Computed values

1. SnCdSe2, nanosheet, same cell size and shape as SnHgSe2: HSE06@PBE (remark: doubtful) IP 5.90 eV
2. GeSb2Se2Te2, nanosheet: PBEsol (remark: doubtful) IP 5.64 eV
3. ordered In0.75Ga0.25Se0.75S0.25, nanosheet, under an in-plane biaxial strain of +2.4%: PBE IP 5.90 eV
4. MoSSe, sheet: PBEsol (remark: doubtful) IP 6.05 eV
5. ordered Hf0.5Zr0.5SSe, nanosheet, under an in-plane biaxial strain of +1%: HSE06@PBE IP 6.40 eV
6. Ga6Te3Se2S, nanosheet: PBE (remark: doubtful) IP 5.53 eV
7. PTeAsSe2, nanosheet, uniaxially strained in-plane by +1.5%, normal to a shortest lattice vector: HSE06 (remark: doubtful: the k-points may have missed a band edge, or a crossing of bands) IP 4.97 eV
8. SbScSeTe2, nanosheet: r2SCAN (remark: doubtful) IP 4.49 eV
9. PdPtSe2S2, nanosheet, +2.25% uniaxial strain along the shortest lattice vector, other dimensions fixed: PBE IP 5.37 eV
10. moly disulfide (MoS2), nanosheet, under an in-plane biaxial strain of +1.2%: LDA IP 5.94 eV
11. Cs2Se, sheet: LDA IP 2.43 eV
12. Ga2SeS, sheet, +1% biaxial strain in its plane: PBE (remark: doubtful) IP 5.87 eV
13. ordered GaSe0.75S0.25, nanosheet: HSE06@PBE (remark: doubtful) IP 6.28 eV
14. ordered In0.75Ga0.25Te, nanosheet, under an in-plane biaxial strain of -1.5%: HSE06 IP 5.92 eV
15. ordered GeS0.5Se0.5, nanosheet: PBEsol IP 4.37 eV
16. Sn2PtS2Se4, nanosheet: PBE IP 5.94 eV